formula, space group, system, method, result, experiment
MgAuZn, P4/nmm, -, DFT-r2SCAN, density 8.96 g/cm³; energy above competing phases 38 meV/atom; cohesive energy 2.57 eV/atom; states at Fermi level 0.33 per eV per atom, -
AlYN₂, I4̄2d, -, DFT-r2SCAN, volume 13 Å³ per atom, -
InAg₃O₆, C2/m, -, DFT-r2SCAN, volume 13 Å³ per atom, -
Mo₂V₂O₁₁, R3̄m, -, r2SCAN+U, net moment 0.0 μB per atom, -
In₅HgZrLu(112) surface, P4/mmm, -, DFT-r2SCAN, surface energy 0.7 J/m², -
Ga₆Pt₃Sr, P2₁/m, -, DFT-r2SCAN, volume 19 Å³ per atom, -
Ca₂GeSe₄(121) surface, Pnma, -, DFT-r2SCAN, surface energy 0.5 J/m², -
ZnCuTlSe₂, I4̄m2, temperature: 300, "Boltzmann equation in PET-MAD, on a structure that the potential relaxed and DFT didn't", "mean width of the phonons, as a share of their frequency, at 300 K by the Boltzmann equation in a learned potential 24.52 %", -
VSiO3, R-3, temperature: 300, r2SCAN+U, share of the heat-carrying phonons' scattering that is by four-phonon collisions at 300 K by the Boltzmann equation in r2SCAN+U 1.5 %; free path beyond which half of the heat is carried at 300 K by the Boltzmann equation in r2SCAN+U 78.3 nm, -
LaSr₂O₃, Immm, -, "r2SCAN, for the best-conducting or the mean polarisation", energy of the lowest plasmon for the best-conducting or the mean polarisation 2.02 eV, -
hafnium titanate (HfTiO₄), P2₁2₁2, -, DFT-HSE06, theoretical band gap 4.4 eV, "HfTiO4 (orthorhombic, Pbcn): optical gap 3.42 eV (nanostructure, nanocrystalline sputtered film, allowed indirect transition, optical transmission)"
Rb2LiYCl6, Fm-3m, -, the Bethe-Salpeter equation (on r2SCAN's bands), binding energy of the lowest singlet exciton by the Bethe-Salpeter equation 1.669 eV; height of the lowest singlet exciton above the lowest triplet 184.2 meV; best-polarised oscillator strength of the first bright exciton 3.4 per nm³; total oscillator strength of the first bright exciton 3.42 per nm³; separation of the lowest singlet from the first that isn't dark 428 meV; height of the first bright exciton above the lowest singlet 428 meV, -
BAsO₃, R3, -, DFT-HSE06, theoretical least direct gap 6.16 eV; theoretical band gap with spin-orbit coupling 5.43 eV, -
trifluoroborane (BF₃), P6₃/m, -, rev-vdW-DF2, theoretical least direct gap 8.30 eV, -
Sb₄Te₂Se, R3̄m, -, r2SCAN+rVV10, net moment 0.0 μB per atom, -
Sc₄Ag₃NaS₈, R3̄m, -, DFT-r2SCAN, energy of formation -1.5 eV per atom, -
Na₃HTe, Pm3̄m, -, DFT-r2SCAN, net moment 0.0 μB per atom, -
Y3S3Cl, Pm-3m, -, DFT-r2SCAN, volume 23 Å³ per atom, -
Os2GeSi2, Pbcn, -, DFT-r2SCAN, volume 14 Å³ per atom, -
Sc3Ti5C8, R-3m, -, DFT-r2SCAN, shear modulus 139 GPa; Young's modulus 344 GPa, -
OsRu₃Ba₁₁KH₂₄O₃F, Pm, -, "r2SCAN with the gap of HSE06, with independent particles", film's extinction coefficient k at 193 nm 1.20; film's refractive index n at 193 nm 2.20, -
BaIr2B2, I4/mmm, -, DFT-r2SCAN, theoretical band gap 0.0 eV, -
CuTeCl₅, C2, temperature: 300, r2SCAN+U+rVV10, lattice thermal conductivity along c at 300 K by the Boltzmann equation in r2SCAN+U 0.88 W/(m K), -
MnKTe₂, I4̄m2, -, DFT-r2SCAN, largest atomic moment 4.15 μB; magnetisation 0.35 T; size of the spin polarisation at Fermi level 100 %; lead of parallel spins over the best other order 33 meV per magnetic atom, -